Calculated properties

[RPBE on r²SCAN geometries] surface of amorphous InGaZnO4, initially bare, where 3.4 O per nm² are each replaced by 2 F, recoil ejection of ZnF from the surface, kick along the outward normal to the group ZnF as a whole with ligands that it shared with its neighbours, which has 2 Zn-O, 2 Zn-F and 1 F-Ga bonds to the surface and whose Zn lies 1.20 Å below the highest atom, 1.16 nm² cell at 0 K (remark: not checked against measurements; a learned potential made the glass): ΔE for removal of neutral ZnF to infinity (all atoms frozen) = 6.60 eV
[PBE0-D3(BJ)/SMD//B3LYP-D4 with no outer waters] aqueous conversion of [Mo(C4H3O6)(OH)(H2O)2] (octahedral, triplet, ligand bound by 1 alcohol O and 2 carboxyl O, protonated at alcohol O) to [MoO(C4H4O6)(H2O)3] (octahedral, singlet, ligand bound by 1 alcohol O and 1 carboxyl O, protonated at alcohol O and carboxyl O), balanced by liquid water; ligand, in any protonation state: L-tartrate (remark: not checked against measurements): standard-state Gibbs free energy change (25 °C) = 31.0 kJ mol⁻¹
[rev-vdW-DF2] adsorbed H2 reacting with adsorbed Cl to give adsorbed HCl plus adsorbed H on the Co/Si-terminated (100) surface of CoSi precovered with 8.5 Cl per nm², 1.17 nm² of surface per periodic cell (remark: this method missed its lab check on clean surfaces' barriers; the surface itself rearranges; the layer rearranges into a higher form than its reference, and a lower one may exist; the barrier may be too high, as the path starts above the reactants' lowest state): E_a relative to separately adsorbed reactants = 0.80 eV
[TASK] an O vacancy with added 2 H near the interface of monoclinic HfO2(001) on amorphous SiO2, 6.2 Å into the amorphous SiO2 from interface 1 (remark: one site in one model; shallow levels aren't counted; the passivant doesn't stay bonded at the defect; includes a wider rearrangement of the stack): thermodynamically stable charge state at E_F = E_VBM of monoclinic HfO2 = 4 e, thermodynamically stable charge q with E_F at E_C of monoclinic HfO2 = 0.00 e
[r²SCAN+rVV10] GaN(10-10) with every surface Ga capped by one NH2 and every surface N by one H, reaction N-Ga(NMe2)2* + NH3 → N-Ga(NH2)(NMe2)* + HNMe2 (co-reactant's ligand exchange; following N-H* + Ga(NMe2)3 → N-Ga(NMe2)2* + HNMe2; the grafted Ga is bonded to one NH and one NH2 of the surface), calculated in a cell of 0.99 square nanometers (remark: this method missed its lab check on barriers; a higher saddle may lie on the way; the path ends above the lowest product, and the step's own rise may be far lower): overall barrier height including desorption, max(E_j − E_i) over all states i and later states j = 1.51 eV
[r²SCAN] amorphous indium gallium oxide with an atomic In:Ga ratio of 3:1, O atom (bonded to 3 In and 1 Ga; 2.67 Å from the defect) at interstitial H (charge -1; as a hydroxyl; nearest metals In at 2.6 Å, In at 2.6 Å, In at 3.0 Å, In at 3.0 Å and Ga at 3.2 Å) (remark: such values missed their lab check; a learned potential made the glass; it may ionize in a larger cell; metals trap two of the electrons, and in HSE06 such forms are almost never as stable as charge +1; includes a lasting rearrangement of the glass): ¹⁷O quadrupole coupling constant (C_Q) = 2.89 MHz, EFG asymmetry parameter η = 0.65
[rev-vdW-DF2] H-substituted TaSi2(10-12) (Si-terminated, one Si → H, site depth 0.4 Å), H at the vacancy edge, cost of creating the vacancy included: H height above the topmost atoms of the clean surface = -0.33 Å, Δr(H) relative to the lattice site = 1.68 Å, shortest H–Ta distance = 1.96 Å, net Bader charge of H = -0.49 e, largest atomic displacement in the host lattice = 0.16 Å
[GGA-PBEsol] α-In2Se3-type monolayer of Al2SeTe2 (Te-Al-Se-Al-Te from the bottom), in a form with sixfold metals and the middle anion off-centre, on the polar form's lattice (remark: not checked against measurements; the gap closes away from the polar form, so it's sensitive to the k-mesh): total-energy difference E − E(polar) = 169.51 meV per 5-atom cell
[RPBE//rev-vdW-DF2] the reaction TaCp(NH)* → Ta(NH)* + (Cp)* on N-terminated ε-TaN(10-11) (remark: the saddle has no imaginary mode on a rigid slab; a much lower path may exist): barrier height from the adsorbed reactant to the transition state = 3.07 eV
[harmonic transition-state theory on rev-vdW-DF2] SiH3Cl* → SiH2Cl* + H* on Cl-precovered Ni/Si-terminated NiSi(111) (6.9 Cl/nm²), 1.16 nm² of surface per periodic cell (remark: this method missed its lab check on clean surfaces' barriers): log₁₀ of the forward rate constant k_f (s⁻¹) at 200 °C = 5.6, log₁₀ of the forward rate constant k_f (s⁻¹) at 300 °C = 6.6, log₁₀ of the forward rate constant k_f (s⁻¹) at 400 °C = 7.3
[one-shot HSE06 on r²SCAN+rVV10 orbitals and geometries] a free-standing (010) film of 6 cation layers cut from polar orthorhombic (Pca21) ZrO2, polar axis c, 2×1 cell, bare, doped with 1 Al for Zr and 1 interstitial H per 54 Å² cell, dopants in the second cation layer (remark: not checked against measurements): solution energy (corundum and H2O consumed, monoclinic ZrO2 formed) = -0.262 eV per Al
[HSE] In on Si's site with added H near the interface of pseudomorphic Si0.75Ge0.25 on Si(001), 3.4 Å into the Si from interface 1 (remark: one site in one model; a metastable level; the passivant doesn't stay bonded at the defect; this method missed its lab check): defect transition level (-1/-2) above E_V of Si0.75Ge0.25 = 0.54 eV
[r²SCAN] added La atom in a-GeO2, total cell charge +2, mean over cells of the lowest-energy site (remark: this method missed its lab check; a learned potential made the glass; an electronic state is unsure): distance from La to its nearest neighbor = 2.09 Å
[r²SCAN ΔSCF] ordered Hf0.5Zr0.5O2 (Pc, monoclinic), defect pair of substitutional lanthanum on the zirconium site and substitutional yttrium on the zirconium site, polar orthorhombic phase, Hf and Zr in alternate (001) planes, charge 0, atom: O with 1 O at 1.50 Å, 1 Zr at 2.20 Å, 1 Y at 2.32 Å and 1 Hf at 2.38 Å, 2.3 Å from the defect (remark: such values missed their lab check): O 1s XPS chemical shift vs. the equivalent site in the defect-free crystal = 2.93 eV, ΔE_B(O 1s) relative to the perfect-crystal O site average = 2.71 eV, initial-state component of the oxygen 1s XPS chemical shift, referenced to the same crystallographic site in the defect-free host = 2.92 eV, ΔE_B(O 1s) due to final-state effects (vs. the same site in the pristine host) = 0.01 eV
[r²SCAN] P occupying Si sites at the coincidence-lattice interface of tetragonal WSi2(110) against N-terminated TiN(111), most open Si site, solute density 1/0.71 nm⁻², coincidence cell 4:9, twist 0.2°, ε(TiN) = 1.2%, 0.4% (remark: not checked against measurements; an idealized interface, with no sites tried inside the TiN): solute binding energy relative to a substitutional site in bulk WSi2, negative if bound = -0.54 eV
[r²SCAN] Ta (Im-3m), Be migration by the interstitial mechanism (remark: this method missed its lab check): highest saddle-point energy relative to the substitutional solute = 1.76 eV